compound	symmetry	system	theory	remark	surface energy [J/m²]
pyrochlore Lu2Ge2O7	Fd-3m	(211) surface	r²SCAN	-	1.67
In2Sr4N(103) surface	I4_1/amd	-	r²SCAN	-	0.66
ReInMnO7(0001) surface	P-3	-	r²SCAN+U+rVV10	-	0.19
Mn5As4(010) surface	Cmc2_1	-	r²SCAN	-	0.81
Sc4TiTaC5	C2	(22-1) surface	r²SCAN	-	1.74
MoZnN2(0001) surface	P6_3/mmc	-	r²SCAN	may be polar	2.09
MAX-phase Ti2GeC(10-11) surface	-	-	r²SCAN	-	2.09
Be2Zn23S24(031) surface	Cm	-	r²SCAN	may be polar	0.74
Zr3N4	R3m	(11-20) surface	GGA-PBEsol	-	1.86
FeRbSe2(110) surface	C2/c	-	r²SCAN+rVV10	-	0.25
CuCa3Ba3Sb2(11-21) surface	P-62m	-	r²SCAN	-	0.54
Cd2Ca6As2S5(010) surface	Cmmm	-	r²SCAN	-	0.33